First-principles data

DFT-PBEsol gives the bcc Mo Σ9(114)[1-10] symmetric tilt grain boundary containing interstitial B (one B atom per 0.21 nm² of boundary, pulled along its normal at 0 K with the lateral lattice held, 36-site bicrystal 4.5 Å across at its narrowest with boundaries 14 Å apart, strain counted from the clean bicrystal's length, tension positive) a normal stress (at 18% strain) of 38.7 GPa, a normal stress (at 21% strain) of 40.7 GPa, a normal stress (at 24% strain) of 41.8 GPa and a normal stress (at 24.75% strain) of 41.9 GPa.
DFT-r2SCAN gives the substitutionally Te-doped Σ5 (310)[001] symmetric tilt GB in fcc Cu (one Te atom per 0.20 nm² of boundary, pulled along its normal at 0 K with the lateral lattice held, 40-site bicrystal 3.6 Å across at its narrowest with boundaries 12 Å apart, strain counted from the clean bicrystal's length, tension positive) (remark: not fully relaxed) a normal stress (at 15.75% strain) of 7.1 GPa, a normal stress (at 16.5% strain) of 7.0 GPa and a normal stress (at 18% strain) of 6.6 GPa.